Calculated properties

BEEF-vdW on rescaled rev-vdW-DF2 geometries run on Pd substituted for one Si atom 0.6 Å below the Si-terminated hexagonal MoSi2(10-11) surface (remark: the same calculation in rev-vdW-DF2 missed its lab check on pure metals) finished: substitution energy (Pd taken from solid Pd, Si returned to solid Si) = 0.27 eV, segregation energy (from the like site 4.5 Å deep, negative if this site is favored) = -1.25 eV
rev-vdW-DF2 run on one molybdenum atom incorporated on the titanium sublattice of TiSi at 5.1 Å below the Si/Ti-terminated (210) face, axes b < c < a (remark: this method missed its lab check on pure metals) finished: substitution energy (Mo taken from solid Mo, Ti returned to solid Ti) = 0.94 eV